Calculated properties

With PET-MAD-S 1.6 (machine-learned potential), we obtain for Cd5S2SeTe2 in R3m (-1.5% uniaxial strain along [0001]) a V/N of 29.6 Å^3/atom.